DFT results

We ran ωB97X-D3(BJ) on the reactant complex of the gas-phase ligand exchange Ru(Me-amd)2(CO)2 + AlCl3 → Ru(Me-amd)Cl(CO)2 + Al(Me-amd)Cl2 (singlet; Me-amd: N,N'-dimethylacetamidinate) and found that its Ru-N internuclear distance for the bond broken in going from reactants to products is 2.09 Å, its Ru-N Mayer bond order (bond broken by the reaction) is 0.79, its Al-Cl internuclear distance for the bond broken in going from reactants to products is 2.12 Å, its Al-Cl Mayer bond order (bond broken by the reaction) is 1.08, its r_Ru–Cl (bond formed during the reaction) is 4.21 Å and its MBO of the Ru–Cl bond that forms in the reaction is 0.00.